| Formula | Space group | Method | Result |
|---|---|---|---|
| ZrHfSn | No. 129 | r2SCAN | (ρλ)_c 55.72 10⁻¹⁶ Ω m² |
| Ge₄SSe₂Te | No. 160 | HSE06 | calculated bandgap energy 0.56 eV |
| KHfF₅ | No. 71 | r²SCAN+D3(BJ)-ATM | heat of formation -3.79 eV atom⁻¹ |
| Ag2Al2SeS3 | C2 | PET-OMAD-S (machine-learned potential) | polycrystalline transverse sound velocity 2.038 km s⁻¹; Debye temperature from elastic wave velocities 246.4 K |